First-principles data

N4PSc5 (I4/m) was studied in PBEsol, where its DOS near EF (about ±0.2 eV) equals 0.071 states/eV per atom.
Within rev-vdW-DF2, a nanosheet of NiO6V2 (C2/m) (1 ML) is found to have a conduction band minimum below the vacuum level of 5.6 eV.
A neutral Hf vacancy (site 3 of 3) in HfTiN2 (P1) (24-atom cell) was studied in PBE, where its DOS near EF (about ±0.4 eV) equals 0.341 states/eV per atom.
Within PBE, Ga4Al2P3As3 (Cm) is found to have a formation energy from the elements of -0.4 eV per atom.